GGA-PBE predicts that the (110) surface of L10 MnGa (P4/mmm) (7.7 Å film) has a mean nearest-neighbor separation of 2.628 angstrom, a film thickness (nucleus to nucleus) of 6.093 angstrom and a separation of the closest pair of atoms of 2.604 angstrom.
GGA-PBEsol gives a (11$\bar{2}$0) slab of Co-Cu compound CoCu (P$\bar{6}$m2) (6.1 Å thick film) a mean nearest-neighbor separation of 2.358 angstrom, a film thickness (nucleus to nucleus) of 4.895 angstrom and a separation of the closest pair of atoms of 2.281 angstrom.
GGA-PBEsol predicts that the (110) surface of MgAg2Cd (Fm-3m) (9.3 Å film) has a mean nearest-neighbor separation of 2.835 angstrom, a film thickness (nucleus to nucleus) of 7.454 angstrom and a separation of the closest pair of atoms of 2.824 angstrom.
GGA-PBEsol predicts that the (11-20) surface of BaSi2 (P6/mmm) (4.1 Å film) has a mean nearest-neighbor separation of 2.682 angstrom, a film thickness (nucleus to nucleus) of 2.463 angstrom and a separation of the closest pair of atoms of 2.283 angstrom.